Simulation summary

* BeTe(110)/ScPt3 interface: DFT-r2SCAN interfacial energy γ 0.71 J/m²